Simulation summary

Compound & System & Theory & Remark & Solution energy (taking up hexagonal La2O3 and giving off monoclinic ZrO2) [eV per La] \\
\hline
free-standing (101) slab of tetragonal (P42/nmc) ZrO₂ with 6 cation layers & 3.6 × 3.6 × 5.2 Å indexing cell, 2 H₂O per face, 2 Zr replaced by La and 1 missing O per 45 Å² cell, dopants in the middle layers & r²SCAN+rVV10 & not checked against measurements & 0.170 \\